Computed values

At the HSE06 level, Ag₂LiCl₂Br (11-20) [P3m1] (3.8-Å-thick slab) shows a conduction band minimum below the vacuum level of 3.3 eV. At the PBEsol+D3(BJ) level, wurtzite CdTe (11-20) (9.3-Å-thick slab) shows a conduction band minimum below the vacuum level of 3.6 eV. As measured, CdTe (cubic, F-43m) has an electron affinity of 4.28 eV. At the LDA level, InGaAlAs₃ (100) [Imm2] (10.3-Å-thick slab) shows a conduction band minimum below the vacuum level of 4.4 eV. According to PBE, the (11-20) surface of GaBNP [R3m] (4.8 Å film) has a conduction band minimum below the vacuum level of 4.8 eV. According to HSE06@PBE, a sheet of GaS [P63mc] (2 layers) has a conduction band minimum below the vacuum level of 3.6 eV. At the r2SCAN level, Ba₂LaTaO₆ (010) [C2/m] (12.1-Å-thick slab) shows a conduction band minimum below the vacuum level of 2.2 eV. According to LDA, a sheet of 1T-HfS2 [P-3m1] (1 layer) has a conduction band minimum below the vacuum level of 5.4 eV. At the LAK level, an ultrathin sheet of CdPSe₃ [R-3] (2 layers thick) shows a conduction band minimum below the vacuum level of 4.0 eV.